Simulation summary

cadmium(II) oxide, (001) surface slab, thickness ≈ 12 Å by revPBE+D3(BJ) (remark: doubtful) -> density of states within about 0.2 eV of the Fermi level 0.049 states/eV per atom